When orthorhombic NaUZrSe₄ (sodium uranium zirconium selenide) (space group Imma, #74) is calculated with r2SCAN+rVV10, the ΔEf is -1.52 eV/atom.